{"formula": "V_As carrying 2 extra H atoms near the Al2O3 interface with cation-terminated In0.5Ga0.5As(001)", "case": "2.0 Å deep in In0.5Ga0.5As, from interface 1 at its cation-terminated top (001) face bordering Al2O3", "xc": "HISS", "remark": "one site in one model; one charge is only metastable; the passivant doesn't stay bonded at the defect; includes a wider rearrangement of the stack; its depth differs with its charge; the same calculation in HSE06 missed its lab check", "Et − Ev (+5/+3), In0.5Ga0.5As [eV]": -0.30, "Et − Ev (+4/+3), In0.5Ga0.5As [eV]": -0.91}
{"formula": "a P vacancy near the interface of pseudomorphic In0.5Ga0.5As on InP(001)", "case": "8.2 Å into the InP from interface 1, at a site bonded to 4 In", "xc": "HISS", "remark": "one site in one model; one charge is only metastable; the same calculation in HSE06 missed its lab check", "Et − Ev (+1/0), In0.5Ga0.5As [eV]": 0.90}